Simulation summary

formula, system, theory, mean Ge-C bond length [Å], shortest intermolecular C-H contact [Å], shortest intermolecular Ge-H contact [Å], shortest intermolecular H-H contact [Å]
solid C8H12Ge (SMILES C=[CH][Ge]([CH]=C)([CH]=C)[CH]=C), "molecular crystal, space group Pbca, 8 formula units per primitive cell, hypothetical packing copied from the Si analogue", rev-vdW-DF2, 1.950, 2.78, 3.35, 2.36